Calculated properties

* polar orthorhombic (Pca21) Hf0.25Zr0.75O2 with Ti on 3.12% of the cation sites, stress-free, one quasi-random Zr24Hf7TiO64 cell, single domain, axis 1 the long one and 3 along the polarization as counted from fluorite: HSE06 (remark: not checked against measurements) elastic stiffness C44 89 GPa, elastic stiffness C55 77 GPa, elastic stiffness C66 121 GPa
* polar orthorhombic (Pca21) ZrO2 with Se on 3.12% of the anion sites, stress-free, Zr32O62Se2 cell, single domain, axis 1 the long one and 3 along the polarization as counted from fluorite: LDA (remark: not checked against measurements) elastic stiffness C44 46 GPa, elastic stiffness C55 89 GPa, elastic stiffness C66 123 GPa
* polar orthorhombic (Pca21) Hf0.5Zr0.5O2 with Zn on 3.12% of the cation sites and W on 3.12% of the cation sites, stress-free, one quasi-random Hf15Zr15ZnWO64 cell, single domain, axis 1 the long one and 3 along the polarization as counted from fluorite: PBEsol (remark: not checked against measurements) elastic stiffness C44 81 GPa, elastic stiffness C55 82 GPa, elastic stiffness C66 113 GPa
* Eu-doped polar orthorhombic ZrO2 (Pca2₁) with Eu on 12.5% of cation sites and charge-compensating vacancies on 3.12% of O sites, fully relaxed (zero stress), one Zr28Eu4O62 SQS realization, single ferroelectric domain, Voigt axes 1 ∥ long lattice vector and 3 ∥ P counted from fluorite: LDA (remark: not checked against measurements; a more distorted form of the stress-free polar phase is lower) elastic stiffness C44 63 GPa, elastic stiffness C55 63 GPa, elastic stiffness C66 94 GPa
* orthorhombic Pca2_1 Hf0.5Zr0.5O2:Sr (3.12% of cation sites) with compensating vacancies on 1.56% and additional uncompensated vacancies on 1.56% of the O sites, fully relaxed (zero stress), one Zr16Hf15SrO62 SQS realization, single ferroelectric domain, Voigt axes 1 ∥ long lattice vector and 3 ∥ P counted from fluorite: HSE06 (remark: not checked against measurements) elastic stiffness C44 84 GPa, elastic stiffness C55 72 GPa, elastic stiffness C66 113 GPa
* Mg-doped polar orthorhombic Hf0.75Zr0.25O2 (Pca2₁) with Mg on 6.25% of cation sites and charge-compensating vacancies on 3.12% of O sites, fully relaxed (zero stress), one Hf23Zr7Mg2O62 SQS realization, single ferroelectric domain, Voigt axes 1 ∥ long lattice vector and 3 ∥ P counted from fluorite: LDA (remark: not checked against measurements) elastic stiffness C44 77 GPa, elastic stiffness C55 84 GPa, elastic stiffness C66 110 GPa
* polar Pca2₁ phase of Hf0.5Zr0.5O2 with 12.5 cat.% Ta and N on 6.25% of anion sites, fully relaxed (zero stress), one Hf14Zr14Ta4O60N4 SQS realization, single ferroelectric domain, Voigt axes 1 ∥ long lattice vector and 3 ∥ P counted from fluorite: PBEsol (remark: not checked against measurements) elastic stiffness C44 86 GPa, elastic stiffness C55 89 GPa, elastic stiffness C66 127 GPa
* polar orthorhombic (Pca21) Hf0.75Zr0.25O2 with Al on 6.25% of the cation sites and compensating vacancies on 1.56% of the O sites, stress-free, one quasi-random Hf23Zr7Al2O63 cell, single domain, axis 1 the long one and 3 along the polarization as counted from fluorite: LDA (remark: not checked against measurements) elastic stiffness C44 73 GPa, elastic stiffness C55 68 GPa, elastic stiffness C66 109 GPa
* polar orthorhombic (Pca21) HfO2 with Ba on 6.25% of the cation sites and compensating vacancies on 3.12% of the O sites, (111) film at 0% biaxial strain, one quasi-random Hf30Ba2O62 cell, single domain, axis 1 the long one and 3 along the polarization as counted from fluorite: PBEsol (remark: not checked against measurements) elastic stiffness C44 86 GPa, elastic stiffness C55 77 GPa, elastic stiffness C66 104 GPa